{"formula": "Pb7TeO13", "sg": "R3m", "xc": "DFT-r2SCAN", "formation energy [eV/atom]": -1.2}